At the SevenNet-0 (machine-learned potential) level, La2Y2Ge2O in I4/mmm shows a shear modulus (VRH average) of 19.10 GPa, a polycrystalline Young's modulus (Hill) of 52.79 GPa, a C11 of 143.7 GPa, a C12 of 77.50 GPa, a C13 of 47.84 GPa and a C33 of 81.75 GPa.